Calculated properties

Task: estimate the r2SCAN+rVV10 result for vacancy-compensated Mg-doped Pca2₁ HfO2, Mg on 3.12% of cation sites and vacancies on 1.56% of O sites (single-domain (111) epitaxial film at -3% in-plane biaxial strain, single Hf31MgO63 SQS, 1 ∥ long axis, 3 ∥ polarization defined relative to the fluorite phase) (remark: not checked against measurements).
Answer: elastic constant C44 95 GPa, elastic constant C55 101 GPa and elastic constant C66 139 GPa

Q: What does DFT-r2SCAN give for vacancy-compensated Sc-doped Pca2₁ HfO2, Sc on 6.25% of cation sites and vacancies on 1.56% of O sites (single-domain (111) epitaxial film at +1% in-plane biaxial strain, single Hf30Sc2O63 SQS, 1 ∥ long axis, 3 ∥ polarization defined relative to the fluorite phase) (remark: not checked against measurements)?
A: The elastic constant C44 is 87 GPa, the elastic constant C55 is 76 GPa and the elastic constant C66 is 117 GPa.

Q: What does r2SCAN+rVV10 give for Pca2₁ Hf0.5Zr0.5O2 (single-domain (001) epitaxial film at 0% in-plane biaxial strain, single Hf16Zr16O64 SQS, 1 ∥ long axis, 3 ∥ polarization defined relative to the fluorite phase) (remark: not checked against measurements)?
A: The elastic constant C44 is 93 GPa, the elastic constant C55 is 95 GPa and the elastic constant C66 is 135 GPa.

Task: estimate the r2SCAN+rVV10 result for vacancy-compensated Al-doped Pca2₁ HfO2, Al on 6.25% of cation sites and vacancies on 1.56% of O sites (single-domain (001) epitaxial film at -2% in-plane biaxial strain, single Hf30Al2O63 SQS, 1 ∥ long axis, 3 ∥ polarization defined relative to the fluorite phase) (remark: not checked against measurements).
Answer: elastic constant C44 79 GPa, elastic constant C55 83 GPa and elastic constant C66 129 GPa

Task: estimate the DFT-PBEsol result for vacancy-compensated Al-doped Pca2₁ Hf0.5Zr0.5O2, Al on 6.25% of cation sites and vacancies on 1.56% of O sites (single-domain (001) epitaxial film at +2% in-plane biaxial strain, single Hf15Zr15Al2O63 SQS, 1 ∥ long axis, 3 ∥ polarization defined relative to the fluorite phase) (remark: not checked against measurements).
Answer: elastic constant C44 67 GPa, elastic constant C55 32 GPa and elastic constant C66 75 GPa

Q: What does r2SCAN+rVV10 give for polar orthorhombic (Pca21) ZrO2 with Mg on 3.12% of the cation sites and compensating vacancies on 1.56% of the O sites ((001) film at -3% biaxial strain, one quasi-random Zr31MgO63 cell, single domain, axis 1 the long one and 3 along the polarization as counted from fluorite) (remark: not checked against measurements)?
A: The elastic constant C44 is 85 GPa, the elastic constant C55 is 96 GPa and the elastic constant C66 is 140 GPa.

Task: estimate the DFT-HSE06 result for polar orthorhombic (Pca21) HfO2 with Gd on 3.12% of the cation sites and F on 1.56% of the anion sites (stress-free, one Hf31GdO63F SQS, monodomain, 1 = long axis, 3 = polarization direction with fluorite as the nonpolar reference) (remark: not checked against measurements).
Answer: elastic constant C44 97 GPa, elastic constant C55 88 GPa and elastic constant C66 131 GPa

Task: estimate the DFT-PBEsol result for tin-doped ZrO2 in the polar Pca2_1 phase, Sn on 12.5% of cation sites (stress-free, one Zr28Sn4O64 SQS, monodomain, 1 = long axis, 3 = polarization direction with fluorite as the nonpolar reference) (remark: not checked against measurements).
Answer: elastic constant C44 79 GPa, elastic constant C55 70 GPa and elastic constant C66 112 GPa

Task: estimate the DFT-PBEsol result for carbon-doped Hf0.5Zr0.5O2 in the polar Pca2_1 phase, C on 12.5% of cation sites (stress-free, one Hf14Zr14C4O64 SQS, monodomain, 1 = long axis, 3 = polarization direction with fluorite as the nonpolar reference) (remark: not checked against measurements).
Answer: elastic constant C44 39 GPa, elastic constant C55 56 GPa and elastic constant C66 70 GPa

Q: What does DFT-r2SCAN give for polar orthorhombic HfO2 containing Ce on 12.5% of the cation sites in a planar arrangement, adjacent cation planes normal to the b axis being filled in turn (fully relaxed (zero stress), Hf28Ce4O64 supercell, single ferroelectric domain, Voigt axes 1 ∥ long lattice vector and 3 ∥ P counted from fluorite) (remark: not checked against measurements)?
A: The elastic constant C44 is 87 GPa, the elastic constant C55 is 82 GPa and the elastic constant C66 is 118 GPa.

Task: estimate the DFT-PBEsol result for Pca2₁ HfO2 (film orientation (001), biaxial strain +1%, domain state: single, tensor axes: 1 = long axis, 3 = P direction from the fluorite reference) (remark: not checked against measurements).
Answer: elastic constant C44 90 GPa, elastic constant C55 85 GPa and elastic constant C66 124 GPa

Q: What does DFT (LDA) give for polar orthorhombic (Pca21) ZrO2 with Mn on 9.38% of the cation sites and compensating vacancies on 4.69% of the O sites (stress-free, one quasi-random Zr29Mn3O61 cell, single domain, axis 1 the long one and 3 along the polarization as counted from fluorite) (remark: not checked against measurements; a more distorted form of the stress-free polar phase is lower)?
A: The elastic constant C44 is 56 GPa, the elastic constant C55 is 68 GPa and the elastic constant C66 is 82 GPa.

Q: What does DFT-r2SCAN give for polar orthorhombic (Pca21) HfO2 with La on 6.25% of the cation sites, Al on 6.25% of the cation sites and compensating vacancies on 3.12% of the O sites (stress-free, one quasi-random Hf28La2Al2O62 cell, single domain, axis 1 the long one and 3 along the polarization as counted from fluorite) (remark: not checked against measurements; the polar phase is strongly distorted)?
A: The elastic constant C44 is 66 GPa, the elastic constant C55 is 49 GPa and the elastic constant C66 is 80 GPa.

Q: What does DFT-PBEsol give for silicon-doped ZrO2 in the polar Pca2_1 phase, Si on 6.25% of cation sites (stress-free, one Zr30Si2O64 SQS, monodomain, 1 = long axis, 3 = polarization direction with fluorite as the nonpolar reference) (remark: not checked against measurements)?
A: The elastic constant C44 is 72 GPa, the elastic constant C55 is 33 GPa and the elastic constant C66 is 85 GPa.

Q: What does DFT (LDA) give for vacancy-compensated La-doped Pca2₁ HfO2, La on 12.5% of cation sites and vacancies on 3.12% of O sites (stress-free, one Hf28La4O62 SQS, monodomain, 1 = long axis, 3 = polarization direction with fluorite as the nonpolar reference) (remark: not checked against measurements; the polar phase is strongly distorted)?
A: The elastic constant C44 is 75 GPa, the elastic constant C55 is 67 GPa and the elastic constant C66 is 90 GPa.

Q: What does r2SCAN+rVV10 give for vacancy-compensated Y-doped Pca2₁ Hf0.5Zr0.5O2, Y on 12.5% of cation sites and vacancies on 3.12% of O sites (single-domain (001) epitaxial film at +2% in-plane biaxial strain, single Hf14Zr14Y4O62 SQS, 1 ∥ long axis, 3 ∥ polarization defined relative to the fluorite phase) (remark: not checked against measurements)?
A: The elastic constant C44 is 73 GPa, the elastic constant C55 is 55 GPa and the elastic constant C66 is 87 GPa.

Q: What does DFT-r2SCAN give for vacancy-compensated La-doped Pca2₁ ZrO2, La on 6.25% of cation sites and vacancies on 1.56% of O sites (single-domain (001) epitaxial film at +1% in-plane biaxial strain, single Zr30La2O63 SQS, 1 ∥ long axis, 3 ∥ polarization defined relative to the fluorite phase) (remark: not checked against measurements)?
A: The elastic constant C44 is 77 GPa, the elastic constant C55 is 60 GPa and the elastic constant C66 is 90 GPa.

Q: What does DFT-r2SCAN give for o-ZrO2 (Pca2₁, polar) with 1.56% of O sites vacant and uncompensated (single-domain (111)-oriented film, 0% biaxial strain, Zr32O63 supercell, axis 1 along the long axis, axis 3 along the polarization referenced to fluorite) (remark: not checked against measurements)?
A: The elastic constant C44 is 86 GPa, the elastic constant C55 is 84 GPa and the elastic constant C66 is 122 GPa.

Q: What does DFT-r2SCAN give for polar orthorhombic (Pca21) ZrO2 with uncompensated vacancies on 3.12% of the O sites ((111) film at 0% biaxial strain, Zr32O62 cell, single domain, axis 1 the long one and 3 along the polarization as counted from fluorite) (remark: not checked against measurements)?
A: The elastic constant C44 is 85 GPa, the elastic constant C55 is 85 GPa and the elastic constant C66 is 122 GPa.

Q: What does DFT (LDA) give for vacancy-compensated Gd-doped Pca2₁ Hf0.5Zr0.5O2, Gd on 12.5% of cation sites and vacancies on 3.12% of O sites (single-domain (111) epitaxial film at 0% in-plane biaxial strain, single Hf14Zr14Gd4O62 SQS, 1 ∥ long axis, 3 ∥ polarization defined relative to the fluorite phase) (remark: not checked against measurements)?
A: The elastic constant C44 is 70 GPa, the elastic constant C55 is 67 GPa and the elastic constant C66 is 97 GPa.

Q: What does DFT-r2SCAN give for polar orthorhombic (Pca21) Hf0.5Zr0.5O2 with Y on 3.12% of the cation sites and H on 1.56% of the anion sites (stress-free, one Zr16Hf15YO63H SQS, monodomain, 1 = long axis, 3 = polarization direction with fluorite as the nonpolar reference) (remark: not checked against measurements)?
A: The elastic constant C44 is 89 GPa, the elastic constant C55 is 85 GPa and the elastic constant C66 is 124 GPa.

Q: What does DFT-r2SCAN give for ZrO2:(Y,Ta) in the polar Pca2₁ phase, on 3.12% and 3.12% of cation sites respectively (stress-free, one Zr30YTaO64 SQS, monodomain, 1 = long axis, 3 = polarization direction with fluorite as the nonpolar reference) (remark: not checked against measurements)?
A: The elastic constant C44 is 85 GPa, the elastic constant C55 is 82 GPa and the elastic constant C66 is 119 GPa.

Task: estimate the DFT (LDA) result for vacancy-compensated Ba-doped Pca2₁ Hf0.5Zr0.5O2, Ba on 6.25% of cation sites and vacancies on 3.12% of O sites (single-domain (111) epitaxial film at -2% in-plane biaxial strain, single Hf15Zr15Ba2O62 SQS, 1 ∥ long axis, 3 ∥ polarization defined relative to the fluorite phase) (remark: not checked against measurements).
Answer: elastic constant C44 90 GPa, elastic constant C55 89 GPa and elastic constant C66 112 GPa

Task: estimate the r2SCAN+rVV10 result for polar orthorhombic (Pca21) Hf0.5Zr0.5O2 with Yb on 12.5% of the cation sites and compensating vacancies on 3.12% of the O sites (stress-free, one quasi-random Hf14Zr14Yb4O62 cell, single domain, axis 1 the long one and 3 along the polarization as counted from fluorite) (remark: not checked against measurements).
Answer: elastic constant C44 74 GPa, elastic constant C55 64 GPa and elastic constant C66 100 GPa